DFT-r2SCAN predicts that a 2D sheet of SnYSbS₄ (remark: doubtful: differences from other cells or methods may come from unequal k-meshes, smearings or other settings) has a CBM effective mass of 0.72 mₑ.
PBE+D3(BJ) predicts that Mo₂Se₃Te (P3̄m1) (remark: doubtful: the gap is so narrow that the bands may be inverted) has a CBM effective mass of 0.60 mₑ.